First-principles data

With DFT-r2SCAN, we obtain for CaLa2Pt9 (space group R-3m, no. 166) a La 5d orbital occupancy per atom of 2.2, a La 5d-band center vs. EF (occupied states) of -3.51 eV, a La 4f orbital occupancy per atom of 0.2, a La 4f-band center vs. EF (occupied states) of -2.60 eV, a Pt 5d orbital occupancy per atom of 9.0 and a Pt 5d-band center vs. EF (occupied states) of -3.40 eV.